{"formula": "La2TiVO6", "sg": "P21/c", "xc": "r2SCAN+U shifted to the HSE06 gap", "theoretical onset above band gap [eV]": 0.17, "onset of direct absorption at 10 per μm [eV]": 2.02, "direct absorption at 589 nm [per μm]": 22, "efficiency of an ideal solar cell 0.5 μm thick by direct absorption [%]": 20.1}
{"formula": "Sc3Hf3NbN8", "sg": "R-3m", "xc": "DFT (r2SCAN)", "reflectance (450 nm) [%]": 32, "reflectance (550 nm) [%]": 16, "reflectance (633 nm) [%]": 6, "reflectance (650 nm) [%]": 4}
{"formula": "ScFeCo4", "sg": "F-43m", "xc": "DFT (r2SCAN)", "plasma frequency [eV]": 4.16, "rms Fermi velocity [×10⁵ m/s]": 2.97, "resistivity times mean free path [×10⁻¹⁶ Ω m²]": 11.1, "spin polarisation of current [%]": 41}
{"formula": "U3Si2C2", "sg": "I4/mmm", "xc": "DFT (r2SCAN)", "electrons per atom (filled shells, C 2p)": 3.0, "band centre from the Fermi level (filled shells, C 2p) [eV]": -3.09}